Calculated properties

Task: estimate the ωB97M-V//ωB97X-D3(BJ) result for gaseous CH3CH2SCH2CH2 (remark: not checked against measurements).
Answer: adiabatic ionization energy (AIE) including structural rearrangement of the cation 6.06 eV

Task: estimate the RPBE on rescaled r²SCAN geometries result for a freestanding (001) thin film (t = 0.4 nm) of Mo2 N1 [I41/amd] (6 atomic layers, 300 K, current along the more conductive in-plane <100> axis) (remark: not checked against measurements).
Answer: conductance per unit width in the ballistic limit (Fermi energy shifted by -0.2 eV) 3.18 G₀/nm, conductance per unit width in the ballistic limit (Fermi energy shifted by -0.1 eV) 3.36 G₀/nm, conductance per unit width in the ballistic limit (Fermi energy shifted by +0.1 eV) 5.03 G₀/nm and conductance per unit width in the ballistic limit (Fermi energy shifted by +0.2 eV) 5.05 G₀/nm